DFT results

Crystal	Space group	Functional	Bulk modulus [GPa]	Modulus of rigidity (G) [GPa]	Tensile modulus [GPa]	experiment
Y2SbAs	#166	r²SCAN+rVV10	74	48	119	-
chromous iodide	#162	r²SCAN+rVV10	38	10	28	-
PtGaAl	#129	r2SCAN	138	32	90	-
TaMnB	#189	r2SCAN	306	216	524	-
LiSiBO4	#82	r2SCAN	102	77	184	-
B1 sodium fluoride	-	r2SCAN	55	36	88	bulk modulus = 46.5 GPa (ultrasonic), shear modulus = 31 GPa (cubic, polycrystal, 293 K), Young's modulus = 76 GPa
Rh3Be4	R-3	r2SCAN	210	89	234	-
Lu2CoGaO6	P21/c	r²SCAN+U	220	104	269	-
Tl2AgAlF6	Fm-3m	r2SCAN	62	10	27	-
K2BaP6	P6/mmm	r²SCAN+rVV10	20	14	33	-
Tl2CdHfSe4	#121	r²SCAN+rVV10	32	13	35	-
r-TiAl2	-	r2SCAN	118	90	215	-
Lu2O2Se	P-3m1	r2SCAN	128	73	185	-
NaLi5B2N4	#2	r2SCAN	56	32	80	-
boric oxide	#146	r2SCAN	5	2	5	B2O3 (amorphous): bulk modulus = 12.1 GPa (293 K), shear modulus = 6.8 GPa (glass, listed for glass transition range); B2O3 (amorphous, glass): Young's modulus = 17.4 GPa (ultrasonic)
Ba3SiO	#221	r²SCAN+rVV10	45	29	72	-
KVO2	#166	r2SCAN	120	70	176	-
AgCa2YSe4	#65	r2SCAN	55	27	71	-
half-Heusler LuNiBi	-	r2SCAN	93	59	145	-